Computed values

HfSi<sub>2</sub>N<sub>4</sub> (space group Pm), neutral vacant nitrogen site (VN) (site 8 of 8), 28-atom cell, from the pure elements
functional: PBE
remark: doubtful: it includes the strain energy of another functional's geometry
formation energy E<sub>f</sub>: 4.67 eV